Computed values

- Zn_Sn defect in a free-standing 1T-SnS2 monolayer: HSE06 (remark: such values missed their lab check) (0/2−) transition level above the valence band 1.94 eV, (0/2−) transition level below the conduction band 0.58 eV, (0/-2) transition level referenced to vacuum -5.50 eV